Within ωB97M-V//PBE0-D3(BJ), the gas-phase reaction Ga(hfac)3 → Ga(hfac)2 + hfac (hfac: hexafluoroacetylacetonato) (remark: not checked against measurements) is found to have a bond dissociation enthalpy at 298 K of 398.6 kJ mol⁻¹, a reaction Gibbs free energy at 298 K and 1 bar of 332 kJ mol⁻¹, a reaction Gibbs free energy at 500 K and 1 bar of 283 kJ mol⁻¹ and a reaction Gibbs free energy at 700 K and 1 bar of 235 kJ mol⁻¹. Within CCSD(T)//PBE0-D3(BJ), the gas-phase reaction TaCl5(NH3) → TaCl5 + NH3 (remark: not checked against measurements) is found to have a bond dissociation enthalpy at 298 K of 116.4 kJ mol⁻¹. Within ωB97M-V//PBE0-D3(BJ), the gas-phase reaction Si(allyl)F3 → SiF3 + allyl (remark: not checked against measurements) is found to have a bond dissociation enthalpy at 298 K of 357.6 kJ mol⁻¹, a reaction Gibbs free energy at 298 K and 1 bar of 309 kJ mol⁻¹, a reaction Gibbs free energy at 500 K and 1 bar of 273 kJ mol⁻¹ and a reaction Gibbs free energy at 700 K and 1 bar of 238 kJ mol⁻¹. the gas-phase reaction SnMe3 → SnMe2 + Me was studied in ωB97M-V//PBE0-D3(BJ), where its bond dissociation enthalpy at 298 K equals 168.3 kJ mol⁻¹, its reaction Gibbs free energy at 298 K and 1 bar equals 125 kJ mol⁻¹, its reaction Gibbs free energy at 500 K and 1 bar equals 94 kJ mol⁻¹ and its reaction Gibbs free energy at 700 K and 1 bar equals 63 kJ mol⁻¹. Within PBE0-D3(BJ), the gas-phase reaction Ru(acac)2(CO)2 → Ru(acac)(CO)2 + acac (acac: acetylacetonato) (remark: not checked against measurements) is found to have a bond dissociation enthalpy at 298 K of 295.1 kJ mol⁻¹ and a ΔrS(298 K, 1 bar) of 228 J/(mol K). the gas-phase reaction SnCl3(dmae) → SnCl3 + dmae (dmae: 2-dimethylaminoethoxo) was studied in ωB97M(2)//PBE0-D3(BJ) (remark: not checked against measurements), where its bond dissociation enthalpy at 298 K equals 379.3 kJ mol⁻¹. the gas-phase reaction SeCl(NHMe) → SeCl + NHMe was studied in CCSD(T)//PBE0-D3(BJ) (remark: not checked against measurements), where its bond dissociation enthalpy at 298 K equals 246.1 kJ mol⁻¹. the gas-phase reaction InCl2Br → InCl2 + Br was studied in ωB97M(2)//PBE0-D3(BJ) (remark: not checked against measurements), where its bond dissociation enthalpy at 298 K equals 313.2 kJ mol⁻¹. Within ωB97M-V//PBE0-D3(BJ), the gas-phase reaction AlF3(NHMe2) → AlF3 + HNMe2 (remark: this method missed its lab check) is found to have a bond dissociation enthalpy at 298 K of 187.5 kJ mol⁻¹, a reaction Gibbs free energy at 298 K and 1 bar of 140 kJ mol⁻¹, a reaction Gibbs free energy at 500 K and 1 bar of 107 kJ mol⁻¹ and a reaction Gibbs free energy at 700 K and 1 bar of 75 kJ mol⁻¹. Within ωB97M-V//PBE0-D3(BJ), the gas-phase reaction GeCl3(NH2) → GeCl3 + NH2 (remark: not checked against measurements) is found to have a bond dissociation enthalpy at 298 K of 347.5 kJ mol⁻¹, a reaction Gibbs free energy at 298 K and 1 bar of 301 kJ mol⁻¹, a reaction Gibbs free energy at 500 K and 1 bar of 269 kJ mol⁻¹ and a reaction Gibbs free energy at 700 K and 1 bar of 237 kJ mol⁻¹. the gas-phase reaction Ir(MeCp)(CO)2 → Ir(MeCp)(CO) + CO was studied in ωB97M(2)//PBE0-D3(BJ) (remark: not checked against measurements; a ground state's spin is unsure), where its bond dissociation enthalpy at 298 K equals 295.0 kJ mol⁻¹. the gas-phase reaction BMe2(SiH3) → BMe(SiH3) + Me was studied in ωB97M-V//PBE0-D3(BJ) (remark: not checked against measurements), where its bond dissociation enthalpy at 298 K equals 423.2 kJ mol⁻¹, its reaction Gibbs free energy at 298 K and 1 bar equals 378 kJ mol⁻¹, its reaction Gibbs free energy at 500 K and 1 bar equals 346 kJ mol⁻¹ and its reaction Gibbs free energy at 700 K and 1 bar equals 314 kJ mol⁻¹.